DFT results

compound, symmetry, system, theory, remark, heat of formation [eV atom⁻¹]
AgBa2IrS4, "C2/m, monoclinic", 1 + 1 superlattice, PBEsol, -, -1.06
CaCu2Sn2, C2/m, -, optPBE-vdW, doubtful: it includes the strain energy of another functional's geometry, -0.31